Calculated properties

Co3RuSi8 (R-3m, #166), -1.2% uniaxial strain parallel to [1-100] | PET-OMat-S (machine-learned potential) | energy relative to the unstrained cell 0.999 meV/atom | uniaxial stress, positive in tension -1.937 GPa